Within transition-state theory on HSE06-D3(BJ)//r²SCAN+rVV10, the reaction C10H23Si* + H2 → C10H24Si + H* at a full inhibitor layer of (dimethylamino)dimethyl(octyl)silane (bound by SiMe2(nOct)(NMe2) + H* → SiC10H23* + C2H7N; 2.8 per nm²) on amorphous SiO2 with 4.1 OH/nm² (lateral cell area 1.45 nm², under 10 Pa of gas) (remark: r2SCAN+rVV10 missed its lab check on layers' densities and losses; one patch of a glass that a learned potential made; the reference surface relaxed to a lower form; the slab has a lower form) is found to have an Arrhenius activation energy for desorption of the gaseous product at 250 °C of 1.02 eV and a log10 of the first-order rate constant for desorption of the gaseous product in s⁻¹ at 250 °C of 9.5.

The reaction O-H* + Hf(MeCp)2Me2 → O-Hf(MeCp)2Me* + CH4 (Hf(MeCp)2Me2 = dimethylbis(methylcyclopentadienyl)hafnium) at a full inhibitor layer of acetylacetone (enol) (bound by Hacac + OH* → C5H7O2* + H2O; 3.3 per nm²), less one molecule per cell, on amorphous HfO2 with 6.7 OH per nm² (1.19 nm² cell, gas at 10 Pa) was studied in transition-state theory on HSE06-D3(BJ)//r²SCAN+rVV10 (remark: not checked against measurements; a surface atom is drawn up, over an unknown barrier; one patch of a glass that a learned potential made; with estimated vibrations), where its Arrhenius activation energy for desorption of the gaseous product at 250 °C equals 0.00 eV and its log10 of the first-order rate constant for desorption of the gaseous product in s⁻¹ at 250 °C equals 12.9.

The reaction Co(C5H5)(CO)* + H2 → Co(C5H5)(CO)(H2) (which leaves the surface, with the co-reactant's H-H bond parted) on amorphous Si3N4 with 4.3 NH2 and 4.3 NH per nm², carrying the product of CoCp(CO)2 → Co(C5H5)(CO)* + CO (lateral cell area 1.16 nm², under 10 Pa of gas) was studied in transition-state theory on optB88-vdW//r²SCAN+rVV10 (remark: not checked against measurements; a structure isn't fully relaxed; its edge-sharing tetrahedra may be unusually reactive; one patch of a glass that a learned potential made; the precursor's own reaction is doubtful; the slab has a lower form), where its Arrhenius activation energy for desorption of the gaseous product at 250 °C equals 0.52 eV and its log10 of the first-order rate constant for desorption of the gaseous product in s⁻¹ at 250 °C equals 11.9.

Within transition-state theory on r²SCAN+rVV10, the reaction [C4H9S]* + AlHMe2 → Me* + [C4H9S]AlHMe (AlHMe2 = hydridodimethylaluminium) at a full inhibitor layer of butanethiol (bound by BuSH → C4H9S* + ½ H2; 5.6 per nm²) on bare TiN(100) slab (lateral cell area 1.78 nm², under 10 Pa of gas) (remark: not checked against measurements; in the adsorbed product the ligand only bridges to the surface; other bonds change too; the reference layer relaxed to a lower form; with estimated vibrations) is found to have an Arrhenius activation energy for desorption of the gaseous product at 250 °C of 1.21 eV, a log10 of the pre-exponential of the product desorption step in s⁻¹ at 250 °C of 21.6 and a log10 of the first-order rate constant for desorption of the gaseous product in s⁻¹ at 250 °C of 9.9.